{"compound": "pyrite-type NiS2", "space_group": "Pa-3", "system": "Co substituting for Ni, 1 in 8", "method": "MACE-MPA-0 (machine-learned potential)", "substitution energy [eV]": -0.27}
{"compound": "AlBN₂", "space_group": "Cm", "system": "S substitutional on N (S_N) (site 5 of 6), 1 of 18 replaced", "method": "LDA", "remark": "doubtful: it includes the strain energy of another functional's geometry", "substitution energy [eV]": 3.29}
{"compound": "HfZrS₄", "space_group": "P3̄m1", "system": "Cl substitutional on S (Cl_S) (next to 3 Zr), 1 of 16 replaced", "method": "PET-OMat-S+D3(BJ) (machine-learned potential)", "substitution energy [eV]": -0.63}
{"compound": "Sn₃SeTe₂", "space_group": "P3̄m1", "system": "As substitutional on Se (As_Se), -0.75% equibiaxial strain in (0001) ∥ cubic {111}, replacing 1 in every 4", "method": "PET-OMat-S (machine-learned potential)", "substitution energy [eV]": 0.78}
{"compound": "B20 CoSi", "system": "Fe substitutional on Co (Fe_Co), 1 of 16 replaced", "method": "GGA-PBE", "substitution energy [eV]": 0.31}
{"compound": "RuCu₂Al₆", "space_group": "P3̄m1", "system": "Fe substitutional on Ru (Fe_Ru), 1 of 4 replaced", "method": "MACE-MPA-0 (machine-learned potential)", "substitution energy [eV]": 0.91}
{"compound": "TaNb₃N₄", "space_group": "P6̄m2", "system": "Hf substitutional on Nb (Hf_Nb) (site 2 of 2), 1 of 12 replaced", "method": "MACE-MPA-0 (machine-learned potential)", "substitution energy [eV]": -0.61}
{"compound": "In₅GaP₃As₃", "space_group": "P3m1", "system": "Sn substitutional on In (Sn_In) (site 4 of 5), 1 of 20 replaced", "method": "PBE+D3(BJ)", "remark": "doubtful: it includes the strain energy of another functional's geometry", "substitution energy [eV]": 0.69}
{"compound": "TiSi₂C₃", "space_group": "P3m1", "system": "Ta substitutional on Ti (Ta_Ti) (site 1 of 2), 1 of 8 replaced", "method": "GGA-PBEsol", "substitution energy [eV]": 0.90}
{"compound": "WMo₃STe₇", "space_group": "Pm", "system": "Cl substitutional on S (Cl_S), 1 of 4 replaced", "method": "PBE+D3(BJ)", "substitution energy [eV]": 0.61}
{"compound": "Ti3VSi8", "space_group": "C222", "system": "Hf substituting for Ti (site 2 of 2), 1 in 6", "method": "optB88-vdW", "remark": "doubtful: it includes the strain energy of another functional's geometry", "substitution energy [eV]": 0.24}
{"compound": "GeSi9", "space_group": "Cm", "system": "B substituting for Si (site 3 of 9), 1 in 27", "method": "TPSS", "remark": "doubtful: it includes the strain energy of another functional's geometry", "substitution energy [eV]": 0.72}